1. (101) surface of α-cristobalite SiO2 with a single-silanol density of 4.9 nm⁻², surface O atom (bonded to H and Si, and to Ge of the adsorbate; donating an H bond to O; 0.3 Å below the adsorbate-free surface's top heavy atom) beside intact adsorbed GeH2, coverage 0.61 per nm²: HSE06 ΔSCF on r2SCAN+rVV10 geometries (remark: its lab check passed, but had no case like this; at best metastable, as a reacted form is lower) O 1s XPS binding energy referred to the vacuum level of the surface before adsorption and calibrated to a single measured peak 539.33 eV, O 1s binding energy shift relative to the substrate peak 1.38 eV
2. the reaction IrCl3* + Si* → IrCl2* + SiCl* on Ir(111): optB88-vdW//rev-vdW-DF2 (remark: the same calculation in rev-vdW-DF2 missed its lab check; the barrier may be too low, as DFT didn't follow the whole path; a lower minimum lies just before the saddle) barrier height from the separately adsorbed reactants 0.06 eV